With DFT-HSE06, we obtain for Zr-site Cr in free-standing 1T-ZrS2 single layer (remark: depends on the cell's size; one charge is never the lowest in HSE06 (negative U); such values missed their lab check) a (+/0) CTL above the VBM of 0.67 eV, a (+/0) CTL below the CBM of 1.38 eV and a position of the +1/0 defect transition level relative to E_vac of -6.43 eV. Calculations on CH3CHCHC(a) → CH2CHCHC(a) + H(a) on the Si-terminated (110) face of Mo3Si with harmonic transition-state theory on r2SCAN+rVV10//rev-vdW-DF2 (remark: the same calculation in rev-vdW-DF2 missed its lab check on barriers) yield a log10 of the forward rate coefficient in s⁻¹ at 200 °C of 1.0, a log10 of the forward rate coefficient in s⁻¹ at 300 °C of 3.0, a log10 of the forward rate coefficient in s⁻¹ at 400 °C of 4.5 and a log10 of the backward rate constant in site⁻¹ s⁻¹ at 300 °C and unit coverages of 6.9. Calculations on the short-circuited Mo(110)/Pca2_1-Hf0.5Zr0.5O2(001)/Mo(110) heterostructure (8 cation planes thick, ordered alloy, bcc Mo strained to fit the film, abrupt single-domain model, polarization counted from cubic fluorite, with Ti in place of all the outermost cations at its top interface, polarized away from the top interface) with TASK on r2SCAN+rVV10 geometries (remark: not checked against measurements) yield an out-of-plane electric field in the film (negative when opposite to the polarization) of 1.3 MV/cm. With LC-ωPBE-D3(BJ)/SMD//B3LYP-D4, we obtain for the SiF3-NHSiH3 + H2O reaction in aqueous solution (Si–N cleavage, silicon nitride cluster model) (associative pathway in pure water, 3 extra explicit H2O) (remark: this method missed its lab check; the change with temperature is unreliable; ωB97M-V's Si-N barriers are far below those from measured etch rates) a log10 of the reaction rate per bond in 1/s from the Eyring equation for pure water at 80 °C of 7.3 and a log10 of the reaction rate per bond in 1/s from the Eyring equation for pure water at 160 °C of 7.0. Calculations on OH-bearing a-InGaZnO4 + 3.4 HF(ads)/nm² in a rearranged geometry (surface unit cell of 1.16 nm²) with r2SCAN+rVV10 (remark: a rebuilt layer, which a real surface needn't reach; one patch of a glass that a learned potential made) yield a q_Zn from Bader analysis before modification, averaged over surface Zn that will bond to 1 added F of 1.34 e, a mean net atomic charge (Bader) after modification, surface Zn with 1 added F neighbors of 1.36 e, an initial mean bond distance to back-bonded O neighbors, intact bonds, for surface Zn that takes up 1 added F of 2.006 angstrom and a dbb(Zn–O), mean over intact back bonds, after modification, surface Zn bonded to 1 added F of 2.002 angstrom. Calculations on adsorbed SiH2OC(CH3)(CHC(CH3)(O)) on Ru(10-15) with rev-vdW-DF2 (remark: this method missed its lab check; some starts fell apart, so it may be short-lived) yield a formation energy w.r.t. CH4(g) + H2O(g) + SiH4(g) + H2(g) of 0.72 eV. Calculations on the hcp Ru(0001) / D513 Ni2Al3(11-20) junction (listed from the bottom up, matched at 11:2 surface cells, strained by up to 2.3%, each crystal's close-packed rows turned from the last one's by 2°) with PBEsol + Landauer transport (remark: the same calculation in r2SCAN missed its lab check on sharp joins of pure metals; an idealized interface) yield a resistance–area product (RA) of 2.38 fΩ m², an average reflection probability R for electrons incident from the lower Ru side of 83.3 %, a mean interface reflection probability for electrons from the upper Ni2Al3 of 51.4 % and a Landauer conductance per unit area of 0.2831 ×10¹⁵ S/m². Calculations on interstitial H (charge 0; spin moment 1 μB; 0.6 Å into the amorphous SiO2 from the interface at the Si face (0001) of 4H-SiC; nearest its centre are H at 0.0 Å, Si at 1.5 Å and C at 2.6 Å) in a stack of SiO2/4H-SiC (polar faces) with PBEsol on HSE06 geometries (remark: atoms' shifts narrowly missed their lab check; one small model of the interface) yield an initial-state contribution to the defect-induced Si 2p binding-energy shift of an atom 1.5 Å from the defect's center of -0.43 eV, an initial-state contribution to the defect-induced C 1s binding-energy shift of an atom 2.6 Å from the defect's center of -0.07 eV, a defect-induced initial-state C 1s binding-energy shift for one atom 2.7 Å from the defect center (lower-valued of 2 site types at that distance) of -0.27 eV, an initial-state contribution to the defect-induced C 1s binding-energy shift ΔEB of an individual atom 2.7 Å from the defect center (algebraically higher of 2 distinct shifts at that distance) of 0.68 eV, an initial-state contribution to the defect-induced Si 2p binding-energy shift of an atom 2.7 Å from the defect's center of 0.00 eV and an initial-state contribution to the defect-induced O 1s binding-energy shift of an atom 2.7 Å from the defect's center of -0.03 eV. Calculations on CO2 on dehydrated amorphous SiO2 with strained, exposed Si and 1.4 free OH/nm² (undissociated, 0.69 molecules/nm²) with r2SCAN+rVV10 (remark: one small patch, and a learned potential made the glass; the surface is metastable, as it has a lower form; at best metastable, as a reacted form is lower in r2SCAN+rVV10) yield a slab deformation energy of 0.02 eV, an energy cost of distorting the adsorbate from its free geometry to its adsorbed geometry of 0.00 eV, an interaction term of the adsorption energy, with adsorbate and surface in their deformed geometries of -0.40 eV, a nonlocal vdW term of the adsorption energy of -0.22 eV, an adsorption-induced change in zero-point energy of 0.02 eV and a maximum harmonic frequency of the adsorbate of 2413 cm^-1. With rev-vdW-DF2, we obtain for interstitial N at the coincidence interface of NiAl(110) with two sheets of graphene (one solute atom per 1.04 nm², matched at 9:20 surface cells, rotated by 30°, graphene strained by 0.8% and -1.2%) (remark: the same calculation in r2SCAN missed its lab check; an idealized interface, with no sites tried inside the graphene) a Rice-Wang strengthening energy per solute atom (positive = strengthening, negative = embrittling), solute remaining on the NiAl surface of 0.04 eV. Calculations on the etch step *NH2 + *NH → *N + NH3(g) (NH3 forming from NH2 and a neighbouring NH; once the site has reacted with 3 HF) on AlN (10-10) surface, no adsorbates (surface unit cell of 0.93 nm²) with rev-vdW-DF2//r2SCAN+rVV10 (remark: not checked against measurements; other bonds change too; the initial surface may have a lower form) yield a ΔEr to the separated products at the best site found of 2.50 eV. Calculations on substitutional Zn on the Ga site at the Ga-core 30° Shockley partial in gallium monoarsenide [F-43m, cubic] (Burgers vector 1/6⟨112⟩, line along ⟨110⟩, glide plane (111), core structure: glide set, with its core atoms paired along the line, one defect per 16.0 Å of line) with HSE06 on r2SCAN geometries (remark: not checked against measurements; includes the potential of a charged line, which depends on the cell) yield a core-site defect level (+1/-1) above bulk Ev of 0.82 eV.